Computed values

According to Meep, on r²SCAN+rVV10 with the gap of G0W0@r²SCAN, PtIrHfScSb2 [P3m1, #156] (gap: G0W0, wavelength: 248, period: 100, width: 30, height: 150) has a wire grid polarizer contrast ratio at 248 nm of 41.5 dB and a 248 nm transmittance as a wire-grid polarizer of 40 %.